First-principles data

HSE06@PBE gives W3MoO12 (P4) (-0.5% biaxial strain in the (001) plane) a calculated band-gap energy of 2.4 eV.